According to PBE, a neutral Si-on-Hf antisite in HfTiSi4 [Amm2] (30-atom cell) has an average displacement of first-nearest-neighbor atoms away from the defect site of -0.036 Å and a maximum change in position of a host atom of 0.156 Å.
According to PBEsol, a neutral vacancy on the Cu sublattice in MgCuSb [I-4m2, #119] (biaxially strained by -1.5% in the (001) plane, cell of 24 atoms) has an average displacement of first-nearest-neighbor atoms away from the defect site of -0.110 Å and a maximum change in position of a host atom of 0.231 Å.
According to PBE, a neutral vacancy on the Sc sublattice (site 1 of 2) in Sc2InN3 [P-3m1, #164] (36-site supercell) has an average displacement of first-nearest-neighbor atoms away from the defect site of 0.164 Å and a maximum change in position of a host atom of 0.177 Å.
At the PBE level, a neutral vacancy on the Ga sublattice (site 2 of 2) in ordered In0.5Ga0.5As [R3m, #160] (32-site supercell) shows an average displacement of first-nearest-neighbor atoms away from the defect site of -0.203 Å and a maximum change in position of a host atom of 0.534 Å.
At the PBE level, a neutral Al-on-In antisite in ordered In0.5Al0.5N [Pmc2_1, #26] (32-site supercell) shows an average displacement of first-nearest-neighbor atoms away from the defect site of -0.211 Å and a maximum change in position of a host atom of 0.220 Å.
At the PBE level, a neutral vacancy on the O sublattice (next to 2 Ti) in ordered Hf0.5Ti0.5O2 [Pmc2_1, #26] (24-site supercell) shows an average displacement of first-nearest-neighbor atoms away from the defect site of -0.011 Å and a maximum change in position of a host atom of 0.200 Å.
According to r²SCAN, a neutral vacancy on the Al sublattice (site 3 of 3) in ordered In1.5Al1.5N2As [P3m1, #156] (36-site supercell) has an average displacement of first-nearest-neighbor atoms away from the defect site of -0.315 Å and a maximum change in position of a host atom of 0.362 Å.
At the PBEsol level, a neutral Sn vacancy (next to 6 Te) in Sn2GeSeTe2 [P3m1] (24-atom cell) shows an average displacement of first-nearest-neighbor atoms away from the defect site of -0.079 Å and a maximum change in position of a host atom of 0.317 Å.
According to PBEsol, a neutral As vacancy in CdAs2O6 [P-31m] (27-atom cell) has an average displacement of first-nearest-neighbor atoms away from the defect site of 0.093 Å and a maximum change in position of a host atom of 0.099 Å.
According to r²SCAN, a neutral vacancy on the Fe sublattice in KFeSe2 [C2/c, #15] (32-site supercell) has an average displacement of first-nearest-neighbor atoms away from the defect site of -0.143 Å and a maximum change in position of a host atom of 0.695 Å.
At the PBE level, a neutral In-on-Al antisite in InAlO3 [R3c, #161] (40-site supercell) shows an average displacement of first-nearest-neighbor atoms away from the defect site of 0.163 Å and a maximum change in position of a host atom of 0.197 Å.
According to PBE, a neutral vacancy on the As sublattice (site 1 of 2) in ordered GaP0.4As0.6 [I-4m2, #119] (30-site supercell) has an average displacement of first-nearest-neighbor atoms away from the defect site of -0.119 Å and a maximum change in position of a host atom of 0.685 Å.
At the r²SCAN level, a neutral vacancy on the N sublattice (site 2 of 4) in ScAl5N6 [R3, #146] (24-site supercell) shows an average displacement of first-nearest-neighbor atoms away from the defect site of -0.029 Å and a maximum change in position of a host atom of 0.141 Å.
At the PBEsol level, a neutral N vacancy in Mg3NF3 [Pm-3m] (28-atom cell) shows an average displacement of first-nearest-neighbor atoms away from the defect site of 0.048 Å and a maximum change in position of a host atom of 0.048 Å.
At the PBE+D3(BJ) level, a neutral S-on-Se antisite (next to 3 Sn) in ZrSn2S4Se2 [P3m1, #156] (36-site supercell) shows an average displacement of first-nearest-neighbor atoms away from the defect site of -0.022 Å and a maximum change in position of a host atom of 0.028 Å.
At the PBEsol level, a neutral In vacancy (site 3 of 3) in In3GaAs4 [P1] (32-atom cell) shows an average displacement of first-nearest-neighbor atoms away from the defect site of -0.415 Å and a maximum change in position of a host atom of 0.508 Å.